We ran DFT (r2SCAN) on orthorhombic Hf3Ir2Sc (Pmc2_1) and found that its imaginary part of the interband dielectric function at 3 eV is 13 and its imaginary part of the interband dielectric function at 5 eV is 12.

We ran r²SCAN + spin-orbit coupling on tetragonal Fe2MoRh5 (I4/mmm) and found that its MCA constant is -1.13 MJ/m³ and its MCA energy is -0.38 meV per magnetic atom.